At the PET-MAD-S 1.6 (machine-learned potential) level, a 2D sheet of HfSSe (remark: without LO-TO splitting) shows a highest optical phonon frequency at Γ of 303 cm⁻¹.